Pbcn Hf0.5Zr0.5O2 (100) slab in vacuum (6 cation layers), indexed with a = 4.9 Å, b = 5.7 Å, c = 5.2 Å, alternating Hf/Zr layers, coverage of 1 HF per 30 Å² surface cell on each side by r2SCAN+rVV10 (remark: not checked against measurements) => in-plane polar displacement of cations relative to anions at the film centre (magnitude) 0.028 Å, out-of-plane polar displacement of cations relative to anions at the film centre (magnitude) 0.000 Å